Computed values

| Formula | Symmetry | Case | Functional | Remark | Result |
|---|---|---|---|---|---|
| Cr₂Sn₃Ge | Amm2, no. 38 | - | DFT-r2SCAN | - | calculated density 8.466 g/cm³; average nearest-neighbor distance 2.711 Å; cell parameter a 4.822 Å; unit cell dimension b 4.818 Å; unit-cell edge length c 8.997 Å; average distance from Sn to its 14 nearest neighbors 3.040 Å |
| Ra₃Sr₃Te₂O₄ | P1̄, no. 2 | - | mBEEF | doubtful: it includes the strain energy of another functional's geometry | E_form -2.4 eV/atom |
| NiB4 | R-3m | - | MACE-MPA-0 (machine-learned potential) | - | G_Hill 132.9 GPa; E_VRH 333.1 GPa; stiffness matrix element C11 359.1 GPa; stiffness matrix element C12 118.7 GPa; stiffness matrix element C13 161.8 GPa; stiffness matrix element C33 448.7 GPa |
| Ga2TeS | P63mc | +2.4% biaxial strain in the (0001) plane, other dimensions held | rVV10 | - | ΔE vs. the undeformed cell 8.901 meV per atom; mean in-plane stress σ∥ (positive = tensile) 2.081 GPa |
| RbVF6 | R-3m | - | DFT-HSE06 | - | E_form -3.0 eV/atom |
| ScTiRe₄ | F4̄3m, no. 216 | - | optB88-vdW | - | V/N 17 Å³/atom |
| Ti₄TaPd₃ | P4/mmm, no. 123 | - | DFT (LDA) | - | N(E) within ~0.2 eV of EF 1.190 states/eV per atom |
| Zr₃TiAg₄In₄ | P4̄3m, no. 215 | - | GW (G₀W₀@r²SCAN) | doubtful: the gap is so narrow that the bands may be crossed or inverted | theoretical VBM–CBM gap 0.1 eV |
| Cd₂HgSeTe₂ | Cm, no. 8 | - | DFT-PBEsol | - | lowest q = 0 optical phonon frequency ν_opt (minus sign if imaginary) 26.78 1/cm |
| Hf3Si2 | P4/mbm | +1% biaxial strain in the (001) plane | DFT-PBEsol | - | theoretical VBM–CBM gap 0.0 eV |
| GaAl3P2Sb2 | R3m | - | PET-MAD-S 1.6 (machine-learned potential) | without LO-TO splitting | highest-frequency Γ mode without LO–TO splitting 432 1/cm |
| TaCu₂Al₃ | P4/mmm, no. 123 | on the lattice of TaCu2Zn3 | WC | - | N(E) within ~0.2 eV of EF 0.351 states/eV per atom |